Calculations on tetragonal ZrNiCuSi₂ [I4̄m2] with PBEsol+DMFT yield a largest long-lived d-shell local moment in the paramagnetic state of 0.018 μ_B, a maximum instantaneous local moment of a d shell of 0.949 μ_B and a quasiparticle mass enhancement factor m*/mb of 1.056.
Calculations on monoclinic AuAlSeS [Cm] with MACE-MPA-0 (machine-learned potential) yield a ΔHf of -0.62 eV per atom.
With r2SCAN meta-GGA, we obtain for neutral titanium on the silicon site in orthorhombic TiRuSi [Pnma] (supercell size: 24 atoms, reference: pure elements) a defect formation energy of 2.18 eV.
With r2SCAN meta-GGA, we obtain for neutral gold on the zinc site in tetragonal Y₄Au₃Zn [P4/mmm] (simulation box of 32 atoms) an average displacement of first-nearest-neighbor atoms away from the defect site of -0.002 Å and a maximum displacement of a host atom from its unrelaxed position of 0.129 Å.
With GGA-PBEsol, we obtain for the tetragonal BaMgAsF(100) surface [P4/nmm] (8.7 Å thick layer) an ionization potential (IP) of 3.76 eV.
Calculations on Mg substituting for Ga (site 2 of 7) in Ga7AlN8 [P3m1] (14.3% Mg) with DFT-LDA (remark: doubtful: the moment doesn't fit the electron count, so bands are partly filled on this k-mesh) yield a theoretical largest eigenvalue gap in the neighborhood of the Fermi level of 1.529 eV and a theoretical highest occupied to lowest unoccupied eigenvalue gap of 0.000 eV.
Calculations on monoclinic In₂HfSe₃ [P2₁/m] with rVV10 yield a cell volume per atom of 28.4 A^3/atom.
With HISS, we obtain for bismuth on the iridium site in monoclinic RhIr₂Te₆ [C2/m] (1/12 substitution) an electronic DOS in a window of about ±0.4 eV centered on the Fermi energy of 0.232 states/eV per atom.
With EAM (force field), we obtain for rhombohedral Ti₈Ta₆Al [R3̄] a cell volume per atom of 18.1 A^3/atom.
Calculations on monoclinic La₃NPBi [P2₁/m] with r2SCAN+SOC yield an electronic DOS in a window of about ±0.4 eV centered on the Fermi energy of 0.137 states/eV per atom.
With MACE-MPA-0 (machine-learned potential), we obtain for hexagonal Nb₂RuAl₃ [P6₃/mmc] (remark: without LO-TO splitting) a highest Γ-point phonon frequency of 424 cm⁻¹.
Experimentally, SnS2 (P-3m1) has a band gap of 2.22 eV (single crystal, n-type, grown by chlorine vapor transport). With DFT-LDA, we obtain for molybdenum on the tin site in cubic SnS₂ [Fd3̄m] (1/16 substitution) (remark: doubtful) a theoretical largest eigenvalue gap in the neighborhood of the Fermi level of 0.271 eV.
Calculations on the orthorhombic Ag₂HgSI₂(100) surface [Cmc2₁] (6.8 Å thick layer) with HSE06 hybrid DFT yield a theoretical VBM–CBM gap of 2.59 eV.
With DFT-LDA, we obtain for the (11-20) surface of RhCoPt2 [R-3m] (9.4 Å film) an electronic DOS in a window of about ±0.2 eV centered on the Fermi energy of 1.598 states/eV per atom, a spin polarization near EF of -11.69 % and a maximum site-projected spin moment of 1.979 μ_B.
Calculations on rhombohedral La₂YScO₆ [R3] with DFT-LDA (remark: doubtful) yield an average electron effective mass of 0.74 m₀.
Calculations on the (010) surface of ScAg2Zn [Cmcm] (10.2 Å film) with PET-OMat-S (machine-learned potential) yield an E_surf of 0.92 J/m².
With HLE17, we obtain for the monoclinic CaAs₂(010) surface [P2₁/m] (5.7 Å thick layer) a conduction band minimum below the vacuum level of 4.56 eV.
With DFT-LDA, we obtain for germanium on the tin site in tetragonal Ca₆Sn₂NF [I4/mmm] (1/6 substitution) (remark: doubtful: it includes the strain energy of another functional's geometry) a substitution energy E_sub of 0.46 eV.
With AM05, we obtain for cubic BaFe₄Sb₁₂ [Im3̄] an electronic DOS in a window of about ±0.4 eV centered on the Fermi energy of 0.757 states/eV per atom, a spin polarization near EF of -51.58 % and a maximum site-projected spin moment of 0.576 μ_B.
With TASK, we obtain for SrCaBi6 [P4/mmm] (remark: doubtful) an electronic DOS in a window of about ±0.4 eV centered on the Fermi energy of 0.494 states/eV per atom.
Calculations on a neutral palladium vacancy (site 4 of 5) in tetragonal MgMnPd₁₄ [P4/mmm] (simulation box of 32 atoms) with r2SCAN meta-GGA (remark: doubtful) yield a net spin magnetic moment per cell of 13.88 μ_B.
Calculations on a neutral Se vacancy (site 1 of 3) in MgZn5S3Se3 [Cm] (36-atom cell, from the pure elements) with DFT-LDA (remark: doubtful: it includes the strain energy of another functional's geometry) yield a defect formation energy of 3.92 eV.
With OFR2, we obtain for LaAu2ZnGa [I-4m2] an electronic DOS in a window of about ±0.2 eV centered on the Fermi energy of 0.637 states/eV per atom.
Calculations on tetragonal Ti₅Au₂Al [I4/mmm] with EAM (force field) yield an elastic stiffness c44 of 39.50 GPa, a Poisson's ratio νH in the Hill approximation of 0.387, a polycrystalline longitudinal elastic wave velocity vl of 4.169 km s⁻¹, an aggregate shear-wave velocity VS of 1.788 km s⁻¹ and a Debye characteristic temperature from elastic data of 229.9 K.
With HSE06 hybrid DFT, we obtain for tetragonal Ti₃Cu [P4/mmm] (remark: doubtful: it includes the strain energy of another functional's geometry) a ΔHf of -0.03 eV per atom.
Calculations on Se substituting for P in Zr5P2S4 [R-3m] (1 in 6) with PET-OMat-S (machine-learned potential) (remark: doubtful: it includes the strain energy of another functional's geometry) yield a substitution energy E_sub of 0.51 eV.
With DD-PBE0, we obtain for a neutral F vacancy in FrRuF6 [R-3m] (24-atom cell) a theoretical largest eigenvalue gap in the neighborhood of the Fermi level of 4.714 eV, a theoretical highest occupied to lowest unoccupied eigenvalue gap of 4.714 eV, a net spin magnetic moment per cell of 8 μ_B and a maximum site-projected spin moment of 2.010 μ_B.
With GGA-PBEsol, we obtain for the orthorhombic SnGe₂Se₂Te(110) surface [Cmc2₁] (11.4 Å thick layer) an E_surf of 0.16 J/m².
With GGA-PBEsol, we obtain for orthorhombic Zr₃CAs [Cmcm] a ΔHf of -1.06 eV per atom.
With optPBE-vdW, we obtain for the orthorhombic V₃Cu(100) surface [Cmmm] (9.2 Å thick layer) a work function Φ of 4.00 eV.
With HISS+SOC, we obtain for the (010) surface of HgZn4S2Te3 [Cm] (6.2 Å film) a theoretical VBM–CBM gap of 2.74 eV.
With HSE06 hybrid DFT, we obtain for cubic Mg₂₆SnTe₂₇ [F4̄3m] a theoretical largest eigenvalue gap in the neighborhood of the Fermi level of 1.832 eV and a theoretical highest occupied to lowest unoccupied eigenvalue gap of 1.832 eV.